Calculated properties

CdAlPSe (R3m, #160); GAM; Debye temperature from elastic constants: 306.3 K